Cl on O's site in amorphous In-Ga-Zn oxide (In:Ga:Zn = 10:1:1), at an O site originally bonded to Ga at 1.86 Å, Ga at 1.87 Å, Zn at 1.97 Å by DD-PBE0 (remark: a learned potential made the glass; not checked against measurements; one site in one model) → O vacancy filling energy relative to ½Cl2 (q = 0 empty, q = +1 filled, EF at the CBM, negative if exothermic) -3.00 eV, O vacancy filling energy relative to ½Cl2 (q = +2 empty, q = +1 filled, EF at the CBM, negative if exothermic) -1.68 eV
chlorine substituting for oxygen in amorphous InGaZnO4, O site originally coordinated by Zn (1.91 Å) and three In (2.16, 2.16 and 2.29 Å) by HSE06 (relaxed in HSE06) (remark: a learned potential made the glass; not checked against measurements; one site in one model) → O vacancy filling energy relative to ½Cl2 (q = 0 empty, q = +1 filled, EF at the CBM, negative if exothermic) -1.20 eV, O vacancy filling energy relative to ½Cl2 (q = +2 empty, q = +1 filled, EF at the CBM, negative if exothermic) -2.17 eV
Cl on O's site in amorphous In-Ga-Zn oxide (In:Ga:Zn = 2:3:1), at an O site originally bonded to Ga at 1.88 Å, Ga at 2.02 Å, Zn at 2.12 Å, In at 2.22 Å by r2SCAN meta-GGA (remark: a learned potential made the glass; not checked against measurements; one site in one model; includes a lasting rearrangement of the glass) → O vacancy filling energy relative to ½Cl2 (q = 0 empty, q = +1 filled, EF at the CBM, negative if exothermic) -2.31 eV, O vacancy filling energy relative to ½Cl2 (q = +2 empty, q = +1 filled, EF at the CBM, negative if exothermic) -1.47 eV
O-site F in amorphous In-Zn mixed oxide ([In]:[Zn] = 1:3), at an O site with original bond lengths of 1.95, 2.00 and 2.03 Å (Zn–O) and 2.05 Å (In–O) by HSE06 (relaxed in HSE06) (remark: a learned potential made the glass; not checked against measurements; one site in one model; includes a lasting rearrangement of the glass) → O vacancy filling energy relative to ½F2 (q = 0 empty, q = +1 filled, EF at the CBM, negative if exothermic) -4.23 eV, O vacancy filling energy relative to ½F2 (q = +2 empty, q = +1 filled, EF at the CBM, negative if exothermic) -4.72 eV